First-principles data

When Ca3HgO4 (Pmmn) is calculated with hybrid DFT (HSE06), the magnetization M is 0.00 μB/atom. We ran r2SCAN with spin-orbit coupling on Sc2NH (P3m1) and found that its signed inversion gap at the r2SCAN level (positive if normal, negative if inverted) is -0.05 eV. We ran strained cells' levels (r2SCAN, without spin-orbit coupling) on AgAlTe2 (I-42d) and found that its conduction-band deformation potential is 6.1 eV. When chalcopyrite magnesium germanium phosphide is calculated with r2SCANh, the static εr is 10.1. We ran DFT (r2SCAN) on a Ta3HfC4(01-18) slab (No. 166) and found that its γ_surf is 1.78 J/m^2. When Ag2SiS3 (No. 9) is calculated with DFT (r2SCAN), the clamped-ion permittivity ε∞ computed with the r2SCAN functional is 6.44. We ran r2SCAN+rVV10 on Sn2Cs3I7 (No. 139) and found that its magnetization M is 0.00 μB/atom. When MgZrN2 (I41/amd) is calculated with rev-vdW-DF2, the mean atomic volume is 11.4 Å^3/atom. When NaGaTe2 (I4/mcm) is calculated with ensemble Monte Carlo (on r2SCAN's valleys corrected by HSE06) (remark: with the atoms held under strain), the average electron transit velocity for the first 50 nm traveled in a 20 kV/cm field is 0.51 10⁷ cm/s and the electron drift velocity under an applied field of 20 kV/cm is 0.622 10⁷ cm/s. When CdCuAgSiTe4 (No. 82) is calculated with r2SCAN+rVV10, the density is 5.84 g/cm³, the formation energy ΔEcp relative to the most competing phases is 12 meV per atom and the cohesive energy is 3.11 eV per atom. When Rb2Sb3Te6 (No. 12) is calculated with r2SCAN+rVV10, the intraband plasma frequency for a-axis polarisation is 2.38 eV, the unscreened plasma frequency along b is 2.35 eV, the plasma frequency along the c axis is 0.79 eV and the largest principal value of the plasma frequency tensor is 2.38 eV. When NiTeO4 (No. 14) (temperature: 750) is calculated with DFT (r2SCAN) (remark: without scattering by spins), the lattice thermal conductivity along the most conductive direction at 750 K (BTE, r2SCAN) is 8.96 W/(m·K), the average LTC at 750 K excluding isotope scattering, from r2SCAN Boltzmann transport calculations is 6.90 W/(m·K), the κL along a at 750 K (BTE, r2SCAN) is 5.71 W/(m·K), the b-axis lattice thermal conductivity at 750 K from the Boltzmann transport equation with r2SCAN is 5.88 W/(m·K) and the κph ∥ c (750 K, BTE, r2SCAN) is 8.29 W/(m·K). We ran DFT (r2SCAN) on Mg3Cr2Si3O12 (Ia-3d) and found that its density is 3.85 g/cm³, its formation energy ΔEcp relative to the most competing phases is 51 meV per atom and its cohesive energy is 5.87 eV per atom. In the lab, it shows a density of 3.85 g/cm³ (knorringite (garnet)). When a Zn4NaSb3(10-11) slab (No. 194) is calculated with r2SCAN+rVV10, the γ_surf is 0.49 J/m^2. When Sr2Bi2Te5 (P-3m1) is calculated with Boltzmann equation in r2SCAN+rVV10, the fraction of the phonon thermal conductivity carried by interband tunneling at room temperature (r2SCAN BTE) is 7.93 %, the κL,max/κL,min at room temperature (r2SCAN, BTE) is 2.69, the lowest principal lattice thermal conductivity at room temperature from the phonon Boltzmann equation with r2SCAN force constants is 0.80 W/(m·K), the mean relative phonon linewidth at room temperature (BTE, r2SCAN) is 1.75 % and the mean κ_lat at room temperature obtained by solving the phonon Boltzmann equation with r2SCAN force constants is 1.70 W/(m·K). When C11b Al2Fe is calculated with DFT (r2SCAN), the magnetization M is 0.00 μB/atom. When SbTeO3Cl (No. 62) is calculated with r2SCAN+rVV10, the calculated Kane parameter Ep for the transition across the lowest direct bandgap is 0.08 eV and the calculated energy of the absorption threshold above the fundamental gap is 0.18 eV. We ran PBE0 on Y6Ca2BaO12 (No. 174) and found that its static εr is 22.1. When AlInCdTe4 (No. 82) (temperature: 900, carriers: electrons, doping: 19) is calculated with DFT (r2SCAN), the ratio of the maximum n-type power factor along the best axis to the worst-axis power factor at the same carrier concentration (AMSET, 900 K) is 6.5, the peak dimensionless figure of merit for electron carriers at 900 K with an assumed phonon thermal conductivity κph is 0.78, the conduction-band deformation potential is 1.1 eV and the electronic dielectric constant supplied to AMSET is 7.9. When ScCu2YTe4 (No. 10) is calculated with PBE0, the magnetization M is 0.00 μB/atom. When copper metavanadate (No. 2) (temperature: 300) is calculated with DFT-PBEsol, the PBEsol-BTE ratio of four-phonon to total scattering for heat-transporting modes at room temperature is 26.8 % and the phonon mean free path at 50% cumulative lattice thermal conductivity at room temperature (BTE, PBEsol) is 2.7 nm. We ran r2SCAN+U on spinel nickel germanate (remark: without scattering by spins) and found that its κL along a at room temperature (BTE, r2SCAN+U) is 35.75 W/(m·K), its r2SCAN+U phonon thermal conductivity in the b direction at room temperature from the Boltzmann transport equation is 35.75 W/(m·K), its c-axis lattice thermal conductivity at room temperature from the Boltzmann transport equation with r2SCAN+U is 35.75 W/(m·K), its largest principal value of the r2SCAN+U BTE lattice thermal conductivity tensor at room temperature is 35.75 W/(m·K) and its r2SCAN+U BTE mean phonon thermal conductivity at room temperature neglecting phonon-isotope scattering is 36.97 W/(m·K). When Sr3Ir(CN)3 (P63/m) is calculated with phonons at Γ and the response to a field (r2SCAN), the ε_static as supplied to AMSET is 11.5 and the effective polar-optical-phonon (POP) energy is 32 meV. When Al2MnSi (No. 102) is calculated with Meep, on r2SCAN with the gap of HSE06, the WGP ER (λ = 365 nm) is 47.1 dB and the transmittance of the wire-grid polariser at a wavelength of 365 nm is 53 %.